Simulation summary

| Crystal | Space group | Case | Method | Remark | Result | observed |
|---|---|---|---|---|---|---|
| SrZnAsF | P4/nmm | (100) surface, 8.1 Å film | HSE06 | - | theoretical lowest direct band-gap energy E<sub>dir</sub> 1.639 eV | - |
| Ti<sub>4</sub>Hf<sub>3</sub>C<sub>3</sub>N<sub>4</sub> | I4mm | O<sub>N</sub> defect (site 2 of 4), with 25% oxygen | rev-vdW-DF2 | - | DOS within ~0.4 eV of E<sub>F</sub> 0.348 states/eV per atom | - |
| chalcostibite CuSbS2 | Pnma | W substituting for Cu, 1 in 8 | r2SCANh | doubtful: the k-points may have missed a band edge, or a crossing of bands | theoretical largest eigenvalue gap in the neighborhood of the Fermi level 0.207 eV; theoretical energy of the lowest unoccupied state relative to the highest occupied state 0.207 eV | CuSbS2 (Pnma): optical gap = 1.5 eV (surface oxidised to antimony oxide, optical measurements) |
| Pd<sub>3</sub>AuP<sub>8</sub> | R-3 | B<sub>i</sub><sup>0</sup> defect, 24 atoms per supercell | r²SCAN | - | DOS within ~0.4 eV of E<sub>F</sub> 0.336 states/eV per atom | - |